| crystal | symmetry | method | result |
|---|---|---|---|
| La-Ru-Ga compound La$_2$RuGa$_{12}$ | #125 | r2SCAN meta-GGA | 5d orbital population per La atom (occupied states) 2.2; centroid of the occupied La 5d PDOS (E$_F$ = 0) -2.51 eV; 4f orbital population per La atom (occupied states) 0.2; centroid of the occupied La 4f PDOS (E$_F$ = 0) -1.50 eV; 4d orbital population per Ru atom (occupied states) 7.6; centroid of the occupied Ru 4d PDOS (E$_F$ = 0) -1.99 eV |
| SbAsS3 | Pnma | r²SCAN+rVV10 | 3p orbital population per S atom (occupied states) 4.5; occupied S 3p band center relative to the valence band maximum -2.78 eV |
| La-Pd-Pt compound La$_2$Pd$_5$Pt | #55 | r2SCAN meta-GGA | 5d orbital population per La atom (occupied states) 2.2; centroid of the occupied La 5d PDOS (E$_F$ = 0) -3.05 eV; 4f orbital population per La atom (occupied states) 0.3; centroid of the occupied La 4f PDOS (E$_F$ = 0) -2.42 eV; 4d orbital population per Pd atom (occupied states) 9.3; centroid of the occupied Pd 4d PDOS (E$_F$ = 0) -2.64 eV |
| Y$_2$Fe$_2$Ir$_3$B$_4$ (yttrium iron iridium boride) | #69 | r2SCAN meta-GGA | 2p orbital population per B atom (occupied states) 2.6; centroid of the occupied B 2p PDOS (E$_F$ = 0) -4.47 eV |
| C$_{15}$H$_{16}$N$_4$O$_2$ | #9 | r²SCAN+rVV10 | 2p orbital population per C atom (occupied states) 2.7; occupied C 2p band center relative to the valence band maximum -4.68 eV; 1s orbital population per H atom (occupied states) 0.7; occupied H 1s band center relative to the valence band maximum -5.34 eV; 2p orbital population per O atom (occupied states) 4.7; occupied O 2p band center relative to the valence band maximum -2.43 eV |
| Au2AlBi | R-3m | r2SCAN meta-GGA | 6p orbital population per Bi atom (occupied states) 3.1; centroid of the occupied Bi 6p PDOS (E$_F$ = 0) -3.13 eV |
| Ag-Zn-Al compound Ag$_2$ZnAl | #123 | r2SCAN meta-GGA | 4d orbital population per Ag atom (occupied states) 9.8; centroid of the occupied Ag 4d PDOS (E$_F$ = 0) -6.00 eV; 3d orbital population per Zn atom (occupied states) 10; centroid of the occupied Zn 3d PDOS (E$_F$ = 0) -8.16 eV; 3p orbital population per Al atom (occupied states) 2.9; centroid of the occupied Al 3p PDOS (E$_F$ = 0) -4.04 eV |
| Ba$_2$IrPtGe (barium iridium platinum germanide) | #129 | r2SCAN meta-GGA | 5p orbital population per Ba atom (occupied states) 6.0; centroid of the occupied Ba 5p PDOS (E$_F$ = 0) -13.81 eV; 5d orbital population per Ir atom (occupied states) 8.2; centroid of the occupied Ir 5d PDOS (E$_F$ = 0) -3.08 eV; 5d orbital population per Pt atom (occupied states) 9.5; centroid of the occupied Pt 5d PDOS (E$_F$ = 0) -2.74 eV |
| La$_2$Au$_2$Si$_3$ (lanthanum gold silicide) | #63 | r2SCAN meta-GGA | 5d orbital population per La atom (occupied states) 2.3; centroid of the occupied La 5d PDOS (E$_F$ = 0) -2.88 eV; 4f orbital population per La atom (occupied states) 0.2; centroid of the occupied La 4f PDOS (E$_F$ = 0) -2.30 eV; 5d orbital population per Au atom (occupied states) 9.5; centroid of the occupied Au 5d PDOS (E$_F$ = 0) -5.35 eV |
| Ti$_2$MnIr$_2$CuGa$_2$ | #115 | r2SCAN meta-GGA | 3d orbital population per Cu atom (occupied states) 9.7; centroid of the occupied Cu 3d PDOS (E$_F$ = 0) -3.48 eV; 4s orbital population per Ga atom (occupied states) 1.2; centroid of the occupied Ga 4s PDOS (E$_F$ = 0) -7.77 eV; 4p orbital population per Ga atom (occupied states) 2.7; centroid of the occupied Ga 4p PDOS (E$_F$ = 0) -3.90 eV |
| K2EuP2S7 | C2 | r²SCAN+rVV10 | 3p orbital population per K atom (occupied states) 6.0; centroid of the occupied K 3p PDOS (E$_F$ = 0) -13.08 eV; 5d orbital population per Eu atom (occupied states) 1.7; 4f orbital population per Eu atom (occupied states) 6.5; centroid of the occupied Eu 4f PDOS (E$_F$ = 0) -0.88 eV; 3p orbital population per P atom (occupied states) 2.9 |
| Tl$_2$HgZn$_2$I$_6$ (thallium mercury zinc iodide) | #2 | r²SCAN+rVV10 | 6s orbital population per Tl atom (occupied states) 2.0; occupied Tl 6s band center relative to the valence band maximum -4.12 eV; 6p orbital population per Tl atom (occupied states) 1.0; 5d orbital population per Hg atom (occupied states) 10; occupied Hg 5d band center relative to the valence band maximum -5.01 eV; 3d orbital population per Zn atom (occupied states) 10 |
| Y-Mg-Au-In compound Y$_3$MgAu$_3$In$_2$ | #38 | r2SCAN meta-GGA | 5p orbital population per In atom (occupied states) 2.6; centroid of the occupied In 5p PDOS (E$_F$ = 0) -2.59 eV |
| C$_6$H$_{11}$Cl$_{13}$N$_2$Zn$_6$ | #5 | r²SCAN+rVV10 | 2p orbital population per C atom (occupied states) 2.9; occupied C 2p band center relative to the valence band maximum -4.55 eV; 3p orbital population per Cl atom (occupied states) 5.6; occupied Cl 3p band center relative to the valence band maximum -2.05 eV |
| Cs2Pu3O8(SeO3)2 | P-1 | r²SCAN+U | 5p orbital population per Cs atom (occupied states) 5.9; occupied Cs 5p band center relative to the valence band maximum -6.63 eV; 6d orbital population per Pu atom (occupied states) 1.5; occupied Pu 6d band center relative to the valence band maximum -3.72 eV; 5f orbital population per Pu atom (occupied states) 4.8; occupied Pu 5f band center relative to the valence band maximum -2.02 eV |
| SrOs$_2$P$_2$ (strontium osmium phosphide) | #139 | r2SCAN meta-GGA | 5d orbital population per Os atom (occupied states) 7.2; centroid of the occupied Os 5d PDOS (E$_F$ = 0) -3.12 eV; 3p orbital population per P atom (occupied states) 3.6; centroid of the occupied P 3p PDOS (E$_F$ = 0) -4.99 eV |